DFT results

We ran r2SCAN+D3(BJ)-ATM on a two-dimensional structure of Pd2GeO6 in C2/m (1 layer thick) and found that its electron affinity χ is 6.4 eV.
We ran HSE12s on the (100) facet of Ta5Ga3 in I4/mcm (thickness t = 10.2 Å) and found that its near-Fermi-level density of states (DOS, window half-width ≈ 0.2 eV) is 0.594 states/eV per atom.
When In at the Au position (site 3 of 5) in Au12Cu3Zn in P4/mmm (8.33% In doping) is calculated with DFT-HSE06, the near-Fermi-level density of states (DOS, window half-width ≈ 0.4 eV) is 0.246 states/eV per atom.
When the (100) facet of KNa2VO4 in I-42m (thickness t = 5.7 Å) is calculated with DFT-PBEsol, the γ_surf is 0.4 J m-2.